Computed values

When a two-atom system of uncharged H and Hf in free space (lowest-energy electronic state found) is calculated with scalar-relativistic r²SCAN, the HOMO energy at 0.3 Å is -4.20 eV, the HOMO energy at 0.35 Å is -4.22 eV, the HOMO energy at 0.4 Å is -4.24 eV, the HOMO energy at 0.45 Å is -4.26 eV, the HOMO energy at 0.5 Å is -4.28 eV and the HOMO energy at 0.6 Å is -4.04 eV.